First-principles data

PET-OMat-S (machine-learned potential) gives PdPt3 (space group Pm-3m) a lowest optical phonon at the zone centre (negative if imaginary) of 114.2 cm⁻¹. PET-OMat-S (machine-learned potential) predicts that normal spinel magnesium indate has a lowest optical phonon at the zone centre (negative if imaginary) of 80.93 cm⁻¹. PET-OMAD-S (machine-learned potential) gives AlGa3P4 (space group P-43m) (-1.5% biaxial strain in the (001) plane) a lowest optical phonon at the zone centre (negative if imaginary) of 83.57 cm⁻¹. GFN1-xTB (tight binding) gives carborundum (SiC) (space group P-6m2) (+3.6% biaxial (0001) strain at constant perpendicular cell length) a lowest optical phonon at the zone centre (negative if imaginary) of 10.60 cm⁻¹. PET-OMat-S+D3(BJ) (machine-learned potential) predicts that anatase titanium(IV) oxide has a lowest optical phonon at the zone centre (negative if imaginary) of 114.9 cm⁻¹. r²SCAN gives beryllium (Be) (space group P63/mmc) (+1.6% equibiaxial strain in (0001)) a lowest optical phonon at the zone centre (negative if imaginary) of 470.4 cm⁻¹. PBE+D3(BJ) gives ordered InSe0.5S0.5 (space group P-6m2) a lowest optical phonon at the zone centre (negative if imaginary) of 20.11 cm⁻¹. GGA-PBEsol gives ordered Ge0.75Si0.25 (space group P-4m2) ([001] axis strained uniaxially by +1%) a lowest optical phonon at the zone centre (negative if imaginary) of 82.00 cm⁻¹. GGA-PBEsol gives ditantalum boride (Ta2B) (space group P-3m1) a lowest optical phonon at the zone centre (negative if imaginary) of 127.6 cm⁻¹. GGA-PBEsol gives KNaI2 (space group R-3m) (+1.5% biaxial strain in the (0001) plane) a lowest optical phonon at the zone centre (negative if imaginary) of 51.12 cm⁻¹. GGA-PBE predicts that IrCo3Si4 (space group R3) (+2% strain along the [0001] axis, no transverse cell relaxation) has a lowest optical phonon at the zone centre (negative if imaginary) of 120.0 cm⁻¹. GGA-PBEsol gives ZrHfCN (space group P4/mmm) a lowest optical phonon at the zone centre (negative if imaginary) of 189.2 cm⁻¹. PET-OMat-S (machine-learned potential) gives GaAl5P5N (space group Cm) a lowest optical phonon at the zone centre (negative if imaginary) of 101.5 cm⁻¹. GGA-PBE predicts that GaTaC2 (space group R3m) has a lowest optical phonon at the zone centre (negative if imaginary) of 117.5 cm⁻¹. Stillinger-Weber (force field) predicts that ordered HgSe0.5S0.5 (space group P-4m2) (-2.4% equibiaxial strain in (100)) has a lowest optical phonon at the zone centre (negative if imaginary) of 67.69 cm⁻¹. GGA-PBEsol gives TmFe2In (space group Fm-3m) a lowest optical phonon at the zone centre (negative if imaginary) of 68.79 cm⁻¹.